First-principles data

## reaction Ru(Me-amd)2(CO)2* + H* → Ru(Me-amd)(CO)2* + HMe-amd* on Ru(0001) precovered with 10.1 H per nm², 1.59 nm² cell, HMe-amd: N,N'-dimethylacetamidine, Me-amd: N,N'-dimethylacetamidinate
harmonic transition-state theory on r2SCAN+rVV10//rev-vdW-DF2 results
remark: the same calculation in rev-vdW-DF2 missed its lab check on clean surfaces' barriers; the search may have missed a lower arrangement of the layer; the barrier may be too low, as DFT didn't follow the whole path; may be too fast, as any rise to the separated fragments isn't counted
common logarithm of the rate constant of the forward reaction in s⁻¹ per site, at 200 °C and unit coverages: -0.9
common logarithm of the rate constant of the forward reaction in s⁻¹ per site, at 300 °C and unit coverages: 2.0
common logarithm of the rate constant of the forward reaction in s⁻¹ per site, at 400 °C and unit coverages: 4.0

## SiBr2* → SiBr* + Br* on Si-terminated HfSi(210) (b < c < a)
harmonic transition-state theory on rev-vdW-DF2 results
remark: this method missed its lab check on barriers
log₁₀ of the forward rate constant kf (s⁻¹) at 200 °C: 11.6
log₁₀ of the forward rate constant kf (s⁻¹) at 300 °C: 11.8
log₁₀ of the forward rate constant kf (s⁻¹) at 400 °C: 11.9
log10(k_rev/s⁻¹) at 300 °C, per site at unit coverages: 10.0
common logarithm of the reaction probability per molecule striking the surface from the gas at 300 °C: 0.0

## CH3O* → HCHO* + H* on Ir(100)
harmonic transition-state theory on RPBE//rev-vdW-DF2 results
log₁₀ of the forward rate constant kf (s⁻¹) at 200 °C: 7.9
log₁₀ of the forward rate constant kf (s⁻¹) at 300 °C: 8.8
log₁₀ of the forward rate constant kf (s⁻¹) at 400 °C: 9.4
log10(k_rev/s⁻¹) at 300 °C, per site at unit coverages: 6.3

## reaction Zr(C2H5)CpCl2* → ZrCpCl2* + C2H5* on Al-terminated D023-ZrAl3(110)
harmonic transition-state theory on r2SCAN+rVV10//rev-vdW-DF2 results
remark: the same calculation in rev-vdW-DF2 missed its lab check on barriers; a bond is so stretched that an adsorbate may be little more than its pieces
log₁₀ of the forward rate constant kf (s⁻¹) at 200 °C: 12.2
log₁₀ of the forward rate constant kf (s⁻¹) at 300 °C: 12.3
log₁₀ of the forward rate constant kf (s⁻¹) at 400 °C: 12.3